* tetragonal Ag$_{4}$Zn$_{5}$Al (#123): PET-MAD-S 1.6 (machine-learned potential) (remark: without LO-TO splitting) top zone-centre optical mode 235 cm-1
* Sr2Ca6Ir (Fm-3m), Pd substituting for Ir, 1 in 4: optB88-vdW (remark: doubtful: it includes the strain energy of another functional's geometry) substitution energy E$_{sub}$ -0.4 eV